Calculated properties

| Compound | Symmetry | Case | Method | Result |
|---|---|---|---|---|
| tetragonal SnSi7Ge8 | P-4m2 | - | DFT-PBE | average electron effective mass 0.30 m0 |
| cubic CsW2O6 | Fd-3m | -1% equibiaxial strain in (001) | DFT-PBEsol | crystallographic density Dx 7.288 g/cc; average nearest-neighbour interatomic distance 2.064 angstrom; smallest first-neighbour distance of oxygen 1.915 angstrom; longest center-to-vertex distance in the O coordination polyhedron 1.926 angstrom; strain perpendicular to the (001) plane 0.707 % |